| Formula | System | Functional | Remark | Result |
|---|---|---|---|---|
| aqueous reaction of water with Si(NH2)2F-NHSiH3 (a model cluster for silicon nitride) that breaks the Si–N bond with the help of H2PO4⁻ | 3 further explicit waters, etchant at 1 mol/L, associative path | r²SCAN-D4/SMD//B3LYP-D4 | this method missed its lab check | Gibbs energy of the fourth intermediate relative to the separated reactants (adduct, 25 °C) -37.9 kJ/mol; Gibbs energy of the fifth transition state relative to the separated reactants (Si-O forms, 25 °C) -13.6 kJ/mol; Gibbs energy of the fifth intermediate relative to the separated reactants (adduct, 25 °C) -28.3 kJ/mol; Gibbs energy of the sixth intermediate relative to the separated reactants (adduct, 25 °C) -48.8 kJ/mol; Gibbs energy of the seventh transition state relative to the separated reactants (H transfer, 25 °C) -48.3 kJ/mol; Gibbs energy of the seventh intermediate relative to the separated reactants (adduct, 25 °C) -56.2 kJ/mol |
| F⁻-assisted hydrolysis of the Si–O bond in SiF3-OSiH3 (SiO2 cluster model) in aqueous solution | 3 further explicit waters, etchant at 1 mol/L, associative path | LC-ωPBE-D3(BJ)/SMD//B3LYP-D4 | this method missed its lab check | Gibbs energy of the fourth intermediate relative to the separated reactants (adduct, 25 °C) -15.0 kJ/mol; Gibbs energy of the fifth intermediate relative to the separated reactants (adduct, 25 °C) 21.4 kJ/mol; Gibbs energy of the sixth transition state relative to the separated reactants (Si-O breaks, 25 °C) 27.3 kJ/mol; Gibbs energy of the product complex relative to the separated reactants (25 °C) -9.0 kJ/mol |